amorphous La2Si2O7, interstitial O
functional: HSE06
remark: this method missed its lab check; a learned potential made the glass; only 3 of 6 sites gave a value
σ of the vertical level E − EV over sites, q = -2 → -1: 0.19 eV

a-HfO2, Ru_Hf
functional: HSE06
remark: this method missed its lab check; a learned potential made the glass
σ of the vertical level E − EV over sites, q = -2 → -1: 0.36 eV

a-ZrO2, Pd_Zr
functional: HSE06
remark: this method missed its lab check; a learned potential made the glass; only 3 of 6 sites gave a value; often inside a band
σ of the vertical level E − EV over sites, q = -3 → -4: 0.00 eV

a-SiO2, Tl_Si
functional: HSE06
remark: this method missed its lab check; a learned potential made the glass; HSE06 spreads holes too much in silica
σ of the vertical level E − EV over sites, q = 0 → -1: 0.33 eV
σ of the vertical level E − EV over sites, q = -1 → 0: 0.07 eV
σ of the vertical level E − EV over sites, q = -2 → -1: 0.57 eV

amorphous AlN, Ge on Al's site
functional: HSE06
remark: this method missed its lab check in oxides; a learned potential made the glass; only 2 of 6 sites gave a value
σ of the vertical level E − EV over sites, q = +1 → 0: 0.14 eV

a-SiN1.333, Br_N
functional: HSE06
remark: this method missed its lab check in oxides; a learned potential made the glass; only 2 of 6 sites gave a value
σ of the vertical level E − EV over sites, q = 0 → -1: 0.19 eV
σ of the vertical level E − EV over sites, q = -1 → 0: 0.11 eV

amorphous Ta2O5, In on Ta's site
functional: HSE06
remark: this method missed its lab check; a learned potential made the glass
σ of the vertical level E − EV over sites, q = -1 → -2: 0.14 eV
σ of the vertical level E − EV over sites, q = -3 → -2: 0.38 eV
σ of the vertical level E − EV over sites, q = -4 → -3: 0.50 eV

a-TeO2, H_i
functional: HSE06
remark: this method missed its lab check; a learned potential made the glass
σ of the vertical level E − EV over sites, q = 0 → +1: 0.78 eV
σ of the vertical level E − EV over sites, q = 0 → -1: 0.28 eV